Simulation summary

compound	symmetry	method	V/N [Å^3/atom]
monoclinic Hg3In3As2PSe3	Cm	HSEsol	27.4